Crystal  Symmetry  System  Theory  Remark  Result
Zn4CdSe4Te  R3m  -  PET-MAD-S 1.6 (machine-learned potential)  -  elastic stiffness constant C44 20.55 GPa; VRH Poisson's ratio 0.304; polycrystalline longitudinal sound velocity 3.973 km/s; S-wave velocity of the polycrystalline material 2.109 km/s; Debye temperature from elastic constants 240.2 K
MgGaNO  Pca21  (100) surface, 14.0 Å film  PBEsol  -  conduction band minimum below the vacuum level 3.43 eV
Sc5Bi  Cmmm  (010) surface, 7.0 Å film  r2SCAN+SOC  doubtful: it includes the strain energy of another functional's geometry  surface formation energy 1.53 J m⁻²
Sn2TiS4Te2  Cm  -  rVV10  doubtful: the cell and its end members may not have kept one structure  excess enthalpy over a mechanical mixture of C2/m Ti3S4Te2 and C2/m Sn3S4Te2 19.84 meV atom⁻¹
Al3Cu2NiIr2  Cmm2  -  r2SCAN  -  unit-cell parameter a 5.195 Å; b lattice parameter 7.618 Å; lattice parameter c 5.228 Å
Nb2Ta8C7S  Cc  far configuration  OFR2  -  D(E) averaged from about 0.4 eV below to about 0.4 eV above E_F 0.364 states/eV per atom
Ga4Pt2RhBa  R-3m  Pd on the Rh site, 1/4 substitution  PBEsol  -  D(E) averaged from about 0.4 eV below to about 0.4 eV above E_F 0.402 states/eV per atom
Ti2Ta2AlC3  P3m1  -  r2SCAN+SOC  -  heat of formation -0.85 eV per atom
AuPd14Zr  P4/mmm  neutral Pd vacancy defect (site 2 of 5), 32-atom cell, chemical potentials of the pure elements  r2SCAN+SOC  doubtful: it includes the strain energy of another functional's geometry  E_f 1.02 eV
Pd5AuCu2  I4/mmm  Ni substituting for Cu, 1 in 8  r2SCAN+rVV10  -  ΔE_sub 0.41 eV
SnCd4S4Se  R3m  neutral Cd vacancy defect (site 1 of 4), 30-atom cell, chemical potentials of the pure elements  TM  doubtful: it includes the strain energy of another functional's geometry  E_f 1.09 eV
In2Ga2Al3Sb7  Imm2  neutral Ga-on-In antisite, 28-atom cell, from the pure elements  HSE06  -  E_f -0.04 eV
CoB2SnO6  R-3  F on the O site, 1/18 substitution  r2SCAN  -  unit-cell parameter a 4.761 Å; lattice parameter c 15.07 Å; average nearest-neighbor distance at the doped site 1.429 Å; relative change in volume per atom 2.341 %
Sc3As2  Pnma  neutral As vacancy defect (7-fold site), supercell size: 40 atoms, chemical potential limit: As-rich  SG4  doubtful: it includes the strain energy of another functional's geometry  E_f 4.14 eV
Cu4O3  I41/amd  As on the O site (site 2 of 2), with 16.7% arsenic  BLYP  -  D(E) averaged from about 0.4 eV below to about 0.4 eV above E_F 0.411 states/eV per atom; total magnetization of the cell 0.000 Bohr magnetons; highest spin moment of any atom 0.000 Bohr magnetons
Sr2Ag  C2/m  (001) surface, 15.0 Å film  r2SCAN  -  D(E) averaged from about 0.2 eV below to about 0.2 eV above E_F 0.826 states/eV per atom
CaYPd5Si2  P4/mmm  La substituting for Y, 1 in 4  rev-vdW-DF2  doubtful: it includes the strain energy of another functional's geometry  ΔE_sub 0.24 eV
ordered Ta0.375Nb0.625  P4/mmm  neutral Ta vacancy defect (site 2 of 2), supercell size: 32 atoms, chemical potential limit: Nb-rich  r2SCAN  -  E_f 3.01 eV
NbPd2  I4/mmm  (110) surface, 4.7 Å film  r2SCAN+rVV10  -  D(E) averaged from about 0.2 eV below to about 0.2 eV above E_F 0.860 states/eV per atom
BiY6Se5  C2/m  neutral interstitial N, 36-atom host supercell  HSE03  -  D(E) averaged from about 0.4 eV below to about 0.4 eV above E_F 0.369 states/eV per atom
Ag4Au5  I4/mmm  Cu on the Au site (next to 4 Ag and 8 Au), 1/15 substitution  r2SCAN  -  D(E) averaged from about 0.4 eV below to about 0.4 eV above E_F 0.271 states/eV per atom
AlCdCuS3 (010)  Cm  7.6 Å thick  vdW-DF2  -  theoretical bandgap 1.68 eV
europium (10-10)  P63/mmc  9.9 Å thick  r2SCAN  -  magnetic moment per atom 8.12 μB/atom
Hf2MgS4  C2/m  -  r2SCAN  -  minimum atomic pair distance r_min 2.529 Å
CoCaSi  P4/nmm  -  mBEEF  -  D(E) averaged from about 0.4 eV below to about 0.4 eV above E_F 0.502 states/eV per atom
Mo2SiGe3  Cm  neutral Mo vacancy (next to 8 Ge and 2 Si), 36-atom cell, from the pure elements  GAM  doubtful: it includes the strain energy of another functional's geometry  E_f 4.19 eV
CoNiAg14  Cmmm  -  PBEsol  -  D(E) averaged from about 0.4 eV below to about 0.4 eV above E_F 0.551 states/eV per atom; near-E_F spin polarization -27.33 %; G_VRH 38.09 GPa; Young's modulus (Voigt–Reuss–Hill average) 103.8 GPa; highest spin moment of any atom 1.697 Bohr magnetons; excess enthalpy over a mechanical mixture of I4/mmm NiAg7 and I4/mmm CoAg7 0.273 meV atom⁻¹
Ru2La2GeSi  P4mm  -  r2SCAN  -  elastic stiffness constant C33 71.48 GPa; elastic stiffness constant C44 21.25 GPa; VRH Poisson's ratio 0.267; polycrystalline longitudinal sound velocity 4.101 km/s; S-wave velocity of the polycrystalline material 2.312 km/s; Debye temperature from elastic constants 273.7 K
MgGa2  I4/mmm  (110) surface, 8.6 Å film  GAM  -  E_vac − E_F 3.76 eV
RuV2  I4/mmm  neutral Ru vacancy defect, 27-atom host supercell  HSE06  -  D(E) averaged from about 0.4 eV below to about 0.4 eV above E_F 0.557 states/eV per atom
TaNbCu3Al3  P4mm  neutral Cu vacancy (next to 4 Al, 4 Cu and 4 Nb), 32-atom cell, from the pure elements  rev-vdW-DF2  doubtful: it includes the strain energy of another functional's geometry  E_f 1.35 eV
ordered Mg0.25Zn0.75O  -  film, in (100) orientation,, thickness t ≈ 11 Å  PBEsol  -  theoretical bandgap 1.12 eV